First-principles data

crystal  system  functional  remark  result
non-crystalline In-Zn oxide of metal composition In:Zn = 1:2  Zn atom (neighbours O at 1.99, 2.00 and 2.01 Å; H at 1.61 Å; nearest metal Zn at 3.05 Å; 1.61 Å from the defect) at interstitial H (charge -1; as H on metal; nearest metals Zn at 1.6 Å, Zn at 1.8 Å, Zn at 2.5 Å, In at 2.9 Å and Zn at 3.3 Å)  LAK ΔSCF on r2SCAN geometries  not checked against measurements; a learned potential made the glass; usually not the lowest form at this charge; without the cell's charged background, about 0.2 eV higher per unit of positive charge  Zn 2p core-level binding energy shift relative to the Zn average in the defect-free film -0.02 eV
In-Ga-Zn oxide (amorphous, 3:2:1 metal atomic ratio)  Zn atom (neighbours O at 2.03, 2.05, 2.07, 2.29 and 2.31 Å; H at 1.69 Å; nearest metal Zn at 2.77 Å; 1.69 Å from the defect) at an O vacancy holding one H (charge -1; as H on metal; the missing O was bonded to 1 In, 2 Ga and 1 Zn; nearest metals Ga at 1.8 Å, In at 1.9 Å, Ga at 2.3 Å, Zn at 2.3 Å and Ga at 3.5 Å)  r2SCAN ΔSCF  not checked against measurements; a learned potential made the glass; metals trap two of the electrons, and in HSE06 such forms are almost never as stable as charge +1; without the cell's charged background, about 0.2 eV higher per unit of positive charge  Zn 2p core-level binding energy shift relative to the Zn average in the defect-free film -0.10 eV
amorphous InGaZnO4  Zn atom (neighbours O at 1.83, 1.86 and 1.91 Å; nearest metal Ga at 2.94 Å; 2.4 Å from the defect) at an O vacancy (charge +2; the missing O was bonded to 4 Zn; nearest metals Zn at 2.3 Å, Zn at 2.4 Å, Zn at 2.4 Å, Zn at 3.3 Å and Zn at 3.4 Å)  HSE06 ΔSCF on r2SCAN geometries  not checked against measurements; a learned potential made the glass; without the cell's charged background, about 0.2 eV higher per unit of positive charge  Zn 2p core-level binding energy shift relative to the Zn average in the defect-free film 0.47 eV
non-crystalline Ga-Zn oxide of metal composition Ga:Zn = 1:5  Zn atom (neighbours O at 1.89, 1.94 and 2.07 Å; H at 1.66 Å; nearest metal Zn at 2.73 Å; 1.66 Å from the defect) at an O vacancy holding one H (charge +1; as H on metal; the missing O was bonded to 4 Zn; nearest metals Zn at 1.9 Å, Zn at 2.0 Å, Zn at 2.0 Å, Zn at 2.4 Å and Zn at 3.1 Å)  r2SCAN ΔSCF  not checked against measurements; a learned potential made the glass; without the cell's charged background, about 0.2 eV higher per unit of positive charge  Zn 2p core-level binding energy shift relative to the Zn average in the defect-free film 0.35 eV
non-crystalline Ga-Zn oxide of metal composition Ga:Zn = 1:2  Zn atom (neighbours O at 1.91, 1.98 and 2.08 Å; H at 1.63 Å; nearest metal Zn at 2.73 Å; 1.63 Å from the defect) at interstitial H (charge -1; as H on metal; nearest metals Zn at 1.6 Å, Zn at 1.7 Å, Zn at 2.0 Å, Zn at 2.7 Å and Zn at 3.4 Å)  HSE06 ΔSCF on r2SCAN geometries  not checked against measurements; a learned potential made the glass; usually not the lowest form at this charge; without the cell's charged background, about 0.2 eV higher per unit of positive charge  Zn 2p core-level binding energy shift relative to the Zn average in the defect-free film -0.04 eV
non-crystalline Ga-Zn oxide of metal composition Ga:Zn = 1:1  Zn atom (neighbours O at 1.96, 2.04 and 2.35 Å; H at 1.60 Å; nearest metal Ga at 2.64 Å; 1.6 Å from the defect) at an O vacancy with one H 2.2 Å away (charge -1; as H on metal; the missing O was bonded to 1 Ga and 3 Zn; the metals nearest to the vacant site are Ga at 1.5 Å, Zn at 1.7 Å, Zn at 1.8 Å, Zn at 2.0 Å and Ga at 3.3 Å)  HSE06 ΔSCF on r2SCAN geometries  not checked against measurements; a learned potential made the glass; metals trap two of the electrons; without the cell's charged background, about 0.2 eV higher per unit of positive charge  Zn 2p core-level binding energy shift relative to the Zn average in the defect-free film 0.53 eV
amorphous HfO2 on amorphous In3GaZn2O8  Zn atom (bonded to 4 O at 1.89 to 1.98 Å; 3.9 Å from the defect's centre; 0.3 Å into the amorphous In3GaZn2O8 from the interface) at interstitial O (charge 0; 0.4 Å into the amorphous In3GaZn2O8 from the interface) in a stack  r2SCAN ΔSCF on HSE06 geometries  atoms' shifts narrowly missed their lab check; one small model of the interface  EB(Zn 2p, with defect) − EB(Zn 2p, same atom without defect) -0.07 eV
amorphous In-Zn oxide (In:Zn = 1:3)  Zn atom (with a share of the trapped electrons; neighbours O at 1.91, 1.99 and 1.99 Å; nearest metal In at 2.62 Å; 4.74 Å from the defect) at interstitial H (charge -1; as a hydroxyl; nearest metals Zn at 2.3 Å, Zn at 2.5 Å, Zn at 2.7 Å, In at 2.7 Å and In at 2.7 Å)  HSE06 ΔSCF on r2SCAN geometries  not checked against measurements; a learned potential made the glass; it may ionize in a larger cell; metals trap two of the electrons, and in HSE06 such forms are almost never as stable as charge +1; without the cell's charged background, about 0.2 eV higher per unit of positive charge  Zn 2p core-level binding energy shift relative to the Zn average in the defect-free film -0.02 eV
In-Ga-Zn oxide (amorphous, 2:1:3 metal atomic ratio)  Zn atom (with a share of the trapped electrons; neighbours O at 1.95, 2.04 and 2.11 Å; nearest metal In at 2.71 Å; 4.38 Å from the defect) at an O vacancy holding one H (charge -1; as H on metal; the missing O was bonded to 2 In and 1 Ga; nearest metals Ga at 2.0 Å, In at 2.4 Å, In at 2.4 Å, Zn at 3.1 Å and Ga at 3.1 Å)  r2SCAN ΔSCF  not checked against measurements; a learned potential made the glass; it may ionize in a larger cell; metals trap two of the electrons, and in HSE06 such forms are almost never as stable as charge +1; includes a lasting rearrangement of the glass; without the cell's charged background, about 0.2 eV higher per unit of positive charge  Zn 2p core-level binding energy shift relative to the Zn average in the defect-free film -0.01 eV